K₃Cu₃P₂ (R3̄m)
functional: HSE06
calculated smallest direct band-gap energy Eg,dir: 2.08 eV

Na8Ti5O14 (P-1)
functional: r2SCAN+U
calculated smallest direct band-gap energy Eg,dir: 4.23 eV

BaBi₂O₄ (C2/m)
functional: HSE06
calculated smallest direct band-gap energy Eg,dir: 3.92 eV

Mg₂NbN₃ (P2₁/c)
functional: HSE06
calculated smallest direct band-gap energy Eg,dir: 2.22 eV

strontium tellurate (I4₁/a)
functional: HSE06
calculated smallest direct band-gap energy Eg,dir: 4.34 eV

Mg4TeSe2S (I-42m)
functional: HSE06
calculated smallest direct band-gap energy Eg,dir: 3.37 eV
calculated Eg (with SOC): 3.24 eV

Zn₂InPN₄ (Pmn2₁)
functional: HSE06
calculated smallest direct band-gap energy Eg,dir: 2.88 eV

BaMg₂O₃ (P3̄m1)
functional: HSE06
calculated smallest direct band-gap energy Eg,dir: 3.13 eV